Crystal  Symmetry  Case  Theory  Remark  Isotropic ²⁹Si hyperfine parameter A<sub>iso</sub> [MHz]  ²⁹Si anisotropic hyperfine parameter b (with A∥ = a + 2b) [MHz]
c-Si  -  substitutional zinc impurity adjacent to a substitutional zinc impurity (Zn<sub>Si</sub>–Zn<sub>Si</sub>), charge +1, spin 1/2, about C2h symmetry, nucleus: Si with 4 Si at 2.34 to 2.36 Å, 2.34 Å from the atom with the most spin, mean of 4 alike  PBEsol on HSE06 geometries  probably depends on the cell's size; sensitive to the k-mesh; the isotropic part lacks core polarization  1.06  -1.67
4H-SiC  P63mc  Mn on Si's site, 4H polytype, charge 0, spin 3/2, on the hexagonal site of Si, about C3v symmetry, nucleus: Si with 4 C at 1.87 to 1.89 Å, 3.12 Å from the atom with the most spin, mean of 3 alike  DD-PBE0 on HSE06 geometries  may be spin-contaminated; the isotropic part lacks core polarization  -14.6  -1.07